Calculated properties

substitutional In on an Hf site near the amorphous HfO2/amorphous In3GaZn2O8 interface, within a-In3GaZn2O8, 0.0 Å beyond interface 1, first shell of 6 O / HISS (remark: one site in one model; involves a charge at which the stack's own anions bond to each other; the same calculation in HSE06 missed its lab check) / thermodynamic transition level ε(+1/-1) relative to the valence band maximum of amorphous In3GaZn2O8 1.63 eV
gas-phase dissociative electron attachment e⁻ + SbMe2(NEtMe) → SbMe(NEtMe)⁻ + CH3 / r²SCAN-D4//ωB97X-D3(BJ) (remark: not checked against measurements) / thermochemical reaction threshold ΔE(0 K) 1.37 eV
Al2O3 on (0001) Al0.25Ga0.75N, O atom (bonded to 3 Al at 1.76 to 2.08 Å; 2.8 Å from the defect's centre; 5.1 Å into the amorphous Al2O3 from the interface at the Ga face (0001) of Al0.25Ga0.75N) at an O vacancy (charge 0; 3.6 Å into the amorphous Al2O3 from the interface at the Ga face (0001) of Al0.25Ga0.75N) in a stack / HSE (remark: one small model of the interface; the glass has partly ordered) / ground-state IAO charge of O -0.91 e
adsorbate-free β-Ga2O3(010), etch step *OH + *OH → *O + H2O(g) (H2O forming from OH and a neighbouring OH; once the site has reacted with 2 HF), periodic slab with a lateral area of 1.37 nm² / r²SCAN+rVV10 (remark: the initial surface may have a lower form; the surface is metastable, as it has a lower form) / computed electronic gap of the starting thin slab model, counting surface states 1.79 eV
hafnium dioxide [Pca21], Y-for-Hf substitution adjacent to H at an interstitial site, charge +1, spin 1/2, about C1 symmetry, nucleus: Hf with 7 O at 2.03 to 2.31 Å, 4.53 Å from the atom with the most spin / PBEsol on HSE06 geometries (remark: the electron may be partly the host's own; the isotropic part lacks core polarization) / ¹⁷⁷Hf isotropic hyperfine parameter a_iso 0.53 MHz / dipolar ¹⁷⁷Hf hyperfine coupling constant T (A∥ = a_iso + 2T) 2.29 MHz
α-In2Se3-type In2S3 bilayer with AbBcA BaCcB stacking and the fourfold-coordinated cations of both layers away from the interface, biaxial strain ε = +2%, site order: bottom to top, uppercase = anion / rev-vdW-DF2 with spin-orbit coupling (remark: not checked against measurements) / interlayer electrostatic potential difference (top minus bottom, averaged over each layer's atoms) 4.5 mV
solid Sr(C13H23)2(thf) (C13H23 has SMILES C=C(C=C([CH2-])C(C)(C)C)C(C)(C)C), P-1 phase, molecular solid, 4 formula units in each primitive cell / r²SCAN+rVV10//rev-vdW-DF2 (remark: the same calculation in rev-vdW-DF2 missed its lab check on differences between like compounds) / energy of sublimation in the static-lattice approximation 171.1 kJ mol⁻¹ / molar enthalpy of sublimation at T = 298 K, taken as the electronic sublimation energy minus 2RT 166.2 kJ mol⁻¹
platinum [Fm-3m], freestanding 0.68-nm-thick (111)-oriented thin film, 3 atomic layers thick, top surface covered by an ordered hydrogen overlayer at 7.5 atoms nm⁻², T = 300 K, current ∥ [1-21] / PBEsol + non-self-consistent spin-orbit coupling (remark: not checked against measurements) / ballistic conductance per width G/W at -0.2 eV relative to the Fermi level 11.7 G₀/nm / ballistic conductance per width G/W at -0.1 eV relative to the Fermi level 11.7 G₀/nm / ballistic conductance per width G/W at +0.1 eV relative to the Fermi level 12.3 G₀/nm / ballistic conductance per width G/W at +0.2 eV relative to the Fermi level 10.4 G₀/nm
SiH3N(CH3)2 adsorbed on Co/Si-terminated CoSi(100) precovered with 3.4 N(CH3)2 per nm², 1.17 nm² cell / rev-vdW-DF2 (remark: the layer rearranges into a higher form than its reference, and a lower one may exist; it may split as it lands) / net charge of the adsorbed species by Bader analysis -0.23 e / adsorption-induced work function change -0.17 eV / top harmonic vibrational frequency of the adsorbed species 3060 cm⁻¹
alpha-quartz SiO2 [P3221], S on O's site next to Zr on Si's site, net spin 1 μB at charge -1 and 0 μB at charge -2 / DD-r²SCAN (remark: it has rearranged away from the named sites; a lower electronic state was found; one vibration describes it poorly; such values missed their lab check) / HR factor, q = -1, starting at the q = -2 geometry 120 / effective vibrational energy ħΩ of the charge -1 state along the -1/-2 configuration coordinate 20 meV / HR factor, q = -2, starting at the q = -1 geometry 80 / effective vibrational energy ħΩ of the charge -2 state along the -1/-2 configuration coordinate 27 meV / FWHM at 0 K of the luminescence from hole capture by a centre of charge -2 0.62 eV
the intermediate in the aqueous cleavage of the Ge-Sn bond of GeH2(OH)-SnH3 (a cluster model of GeSn) by F⁻, 3 further explicit waters, etchant at 1 mol/L, direct path with no adduct; at this point: with the bond broken and a new group on the center / B3LYP-D4/C-PCM / Ge–Sn distance to the leaving group 4.411 Å / angle between the newly formed bond and the leaving-group bond 124 deg
Nb4 cluster adsorbed on clean NiAl(110), energetically preferred 3D or upright adsorption geometry / r²SCAN+rVV10 / minimum Nb–Nb distance within the cluster 2.44 Å / nearest-neighbour distance to surface Ni 2.49 Å / cluster net charge from Bader analysis 0.70 e / net Hirshfeld spin moment of the cluster 0.4 μB / cluster–substrate binding energy excluding the relaxation of the detached cluster (positive = bound) 9.24 eV